Calculated properties

Within r2SCAN meta-GGA, KHg(SCN)3 in P21/m is found to have a second-order elastic constant C11 of 22.4 GPa, a second-order elastic constant C12 of 6.9 GPa, a second-order elastic constant C13 of 4.2 GPa, a second-order elastic constant C22 of 20.1 GPa, a second-order elastic constant C23 of 10.4 GPa and a second-order elastic constant C33 of 29.0 GPa.
Within r²SCAN+rVV10, triclinic C34H26 in P-1 is found to have an electron DOS effective mass of 4.6 mₑ, an effective density of states at the conduction band edge at 300 K of 2.5e+20 per cm³, an energy separation between the two lowest conduction bands of 0.81 eV, a hole effective mass m_h* of 1.1 mₑ, a valence band DOS mass of 2.4 mₑ and a valence band effective density of states N_v at 300 K of 9.3e+19 per cm³.
orthorhombic Mn3Zn11 in Immm was studied in r2SCAN meta-GGA (remark: metallic, and in good metals electrons carry most of the heat), where its B/G equals 1.69, its longitudinal sound velocity equals 4.70 km s⁻¹, its v_t equals 2.70 km s⁻¹, its v_m equals 3.00 km s⁻¹, its Debye temperature θ_D equals 365 K and its glass limit of κ_lat equals 0.94 W/m·K.
tetragonal Ca2LaSbN in P4/mmm was studied in r2SCAN meta-GGA, where its bare intraband plasma frequency ħω_p equals 3.42 eV, its minimum principal-axis bare plasma energy ħω_p,min equals 3.12 eV, its first (lowest) plasmon energy equals 10.82 eV, its fraction of incident sunlight absorbed by an opaque specimen equals 65 %, its visible light transmittance of a 10 nm film equals 75 % and its hyperbolic bandwidth equals 0.00 eV.
Within r²SCAN+U+rVV10, rhombohedral Na2LiVBr6 in R3 is found to have a valence-band hole effective mass within the ab plane of 3.9 mₑ and a m_h* (∥ c) of 11 mₑ.
hexagonal La5Si3C in P6_3/mcm was studied in r2SCAN meta-GGA, where its imaginary part of the interband dielectric function at 3 eV equals 13 and its imaginary part of the interband dielectric function at 5 eV equals 9.4.
Within r²SCAN + SOC, orthorhombic CsNa2Cl3 in Immm is found to have a valence-band spin splitting of 0.00 meV, a spin-splitting parameter α of the valence band of 0.00 eV Å, a spin splitting Δ_CB of 0.00 meV and a linear spin-splitting coefficient of the conduction band of 0.00 eV Å.
cubic TaMnFeCo in F-43m was studied in r2SCAN meta-GGA, where its mean atoms-in-molecules (AIM) charge on Ta equals 1.01 e, its mean atoms-in-molecules (AIM) charge on Mn equals 0.36 e, its mean atoms-in-molecules (AIM) charge on Fe equals -0.63 e and its mean atoms-in-molecules (AIM) charge on Co equals -0.74 e.
tetragonal NiPt4Zn5 in P4/mmm was studied in r2SCAN meta-GGA (remark: metallic, and in good metals electrons carry most of the heat), where its B/G equals 2.71, its longitudinal sound velocity equals 4.49 km s⁻¹, its v_t equals 2.23 km s⁻¹, its v_m equals 2.50 km s⁻¹, its Debye temperature θ_D equals 312 K and its glass limit of κ_lat equals 0.87 W/m·K.
The 99Ru nuclear gamma resonance (NGR) spectrum of cubic YScRuIr in F-43m was studied in r2SCAN meta-GGA, where its Ru IS vs. Ru metal equals -0.26 mm/s and its Ru Mössbauer quadrupole coupling constant e²qQ equals 0.00 mm/s.
Within HSE06 hybrid DFT, monoclinic TlAgFe2Br8 in C2/m is found to have a theoretical minimum direct band gap of 2.29 eV and a bandgap calculated with spin–orbit coupling (SOC) of 2.27 eV.
Ta5Cu4Si4 in I4/m was studied in r2SCAN meta-GGA, where its mean atoms-in-molecules (AIM) charge on Ta equals 0.95 e, its mean atoms-in-molecules (AIM) charge on Cu equals -0.28 e and its mean atoms-in-molecules (AIM) charge on Si equals -0.91 e.
Within r²SCAN+rVV10, Sr3AgN in Pm-3m is found to have an imaginary part of the interband dielectric function at 3 eV of 9.3 and an imaginary part of the interband dielectric function at 5 eV of 3.1.
monoclinic CsAuF3 in C2/m was studied in r²SCAN shifted to the HSE06 gap, where its index of refraction for 589 nm light polarized perpendicular to the bc-plane equals 1.65, its n (E ∥ b, λ = 589 nm) equals 3.11 and its index of refraction along c at a wavelength of 589 nm equals 4.08.
ZrAu2Zn in Pmmn was studied in r2SCAN meta-GGA, where its bandgap calculated with spin–orbit coupling (SOC) equals 0.00 eV.
Within r2SCAN meta-GGA, tetragonal Mg2NiPt in I4/mmm is found to have a Ni 3d PDOS per atom integrated over occupied states of 9.1, an occupied Ni 3d band centre relative to E_F of -1.40 eV, a Pt 5d PDOS per atom integrated over occupied states of 9.4 and an occupied Pt 5d band centre relative to E_F of -3.56 eV.
orthorhombic CaYAgTe2Se in Cmcm was studied in r²SCAN+rVV10 shifted to the HSE06 gap, where its refractive index in the long-wavelength limit equals 2.88, its electronic dielectric constant equals 8.30, its refractive index at 589 nm equals 3.37, its birefringence Δn at long wavelengths equals 0.139, its birefringence at a wavelength of 589 nm equals 0.390 and its direct absorption onset at α = 1 μm⁻¹ equals 1.99 eV.
Within GW (G₀W₀@r²SCAN), 2H-SrNiO3 is found to have a theoretical E_gap of 2.81 eV.
Within r2SCAN meta-GGA, orthorhombic Ta3MnFe2 in Cmmm is found to have a product of resistivity and electron mean free path along the least favourable axis of 16.1 ×10⁻¹⁶ Ω m² and a transport spin polarisation of 5 %.
cubic MgZrPtAg in F-43m was studied in r2SCAN meta-GGA, where its Fermi-level DOS including spin-orbit effects equals 0.62 per eV per atom.
cubic pyrochlore Y2Ge2O7 was studied in HSE06 hybrid DFT, where its theoretical E_gap equals 5.19 eV.
AuAs in P42/mmc was studied in r2SCAN meta-GGA, where its second-order elastic constant C11 equals 133 GPa, its second-order elastic constant C12 equals 31.4 GPa, its second-order elastic constant C13 equals 77.8 GPa, its second-order elastic constant C33 equals 160 GPa, its second-order elastic constant C44 equals 6.3 GPa and its second-order elastic constant C66 equals 5.7 GPa.
Within r2SCAN meta-GGA, tetragonal ScAlGe2 in P4/mmm is found to have a minimum aluminum–germanium bond distance d_min of 2.88 angstrom and a minimum scandium–germanium bond distance d_min of 2.88 angstrom.
rhombohedral MgPd2In4 in R-3m was studied in r2SCAN meta-GGA, where its real part of the relative permittivity at 633 nm equals -15 and its imaginary part of the relative permittivity at 633 nm equals 9.1.
triclinic CuHBS3O12 in P-1 was studied in r²SCAN+U, where its V_zz at the H nucleus equals 2.33 ×10²¹ V/m², its asymmetry parameter η of the H EFG tensor equals 0.19, its magnitude of C_Q(H) equals 0.161 MHz, its frequency of the uppermost H NQR line equals 0.128 MHz, its V_zz at the B nucleus equals 0.31 ×10²¹ V/m² and its asymmetry parameter η of the B EFG tensor equals 0.58.
Within r2SCAN meta-GGA, cubic ZrNiRhZn in F-43m is found to have a N(E_F) of 0.70 per eV per atom.
Within r2SCAN meta-GGA, orthorhombic AgSe2 in Pnnm is found to have a bulk modulus B of 57 GPa.
Within r²SCAN+rVV10, HPOF2 in Pbca is found to have an avg. Bader vol. (H) of 7.8 Å³, an avg. Bader vol. (P) of 3.8 Å³, an avg. Bader vol. (O) of 17.7 Å³ and an avg. Bader vol. (F) of 16.1 Å³.
Within r2SCAN meta-GGA, hexagonal Au2Ge3 in P6_3/mmc is found to have a product of resistivity and electron mean free path along the least favourable axis of 13.2 ×10⁻¹⁶ Ω m².
Within r2SCAN meta-GGA, tetragonal VCoRh2 in P4/mmm is found to have a CIE 1976 lightness of 86, a CIELAB a* of 0.00, a b* of -1 and a colour coordinate C* (CIELAB) of 1.
trigonal PbNiOsO6 in P312 was studied in r²SCAN+U, where its minimum osmium–oxygen bond distance d_min equals 1.86 angstrom, its minimum nickel–oxygen bond distance d_min equals 2.02 angstrom and its minimum lead–oxygen bond distance d_min equals 2.46 angstrom.
La4Y5 in I4/mmm was studied in r2SCAN meta-GGA, where its magnetization M equals 0.22 μB/atom.